The recoil ejection of HfBr from the surface of amorphous HfO₂ (6.7 OH per nm²) after substitution of Br for OH at 1.7 per nm² (kick along the outward normal to the group HfBr as a whole, which has 5 Hf-O bonds to the surface and whose Hf lies 2.58 Å below the highest atom, 1.19 nm² cell at 0 K, one trajectory after a recoil of 16.45 eV, the departing fragment being the kicked atoms with any ligands that hung on them, less any that have broken away) was studied in r2SCAN molecular dynamics (remark: may be off, as the trajectory didn't conserve energy well; a learned potential made the glass), where its kinetic energy of the departing fragment along the normal (at 14.8 fs) equals 14.70 eV, its kinetic energy of the departing fragment along the normal (at 31.3 fs) equals 11.28 eV, its kinetic energy of the departing fragment along the normal (at 50.8 fs) equals 7.48 eV, its kinetic energy of the departing fragment along the normal (at 73.3 fs) equals 5.08 eV, its kinetic energy of the departing fragment along the normal (at 101.78 fs) equals 3.61 eV and its kinetic energy of the departing fragment along the normal (at 133.28 fs) equals 2.76 eV.

The recoil ejection of Si(OH)2 from the surface of (0001) surface of α-quartz SiO₂, originally bare and siloxane-terminated, then dosed with 4.9 HF per nm² (kick along the outward normal to the group Si(OH)2 as a whole, which has 2 Si-O bonds to the surface and whose Si lies 1.32 Å below the highest atom, 1.44 nm² cell at 0 K, one trajectory after a recoil of 19.47 eV, the departing fragment being the kicked atoms with any ligands that hung on them, less any that have broken away) was studied in r2SCAN molecular dynamics, where its kinetic energy of the departing fragment along the normal (at 110.17 fs) equals 0.59 eV, its kinetic energy of the departing fragment along the normal (at 140.72 fs) equals 0.37 eV and its kinetic energy of the departing fragment along the normal (at 176.39 fs) equals 0.86 eV.